Simulation summary

When a neutral V vacancy (next to 8 V) in V3Mo (Fm-3m) (32-atom cell, V-rich) is calculated with r2SCAN+D3(BJ)+SOC, the defect formation energy is 3.1 eV.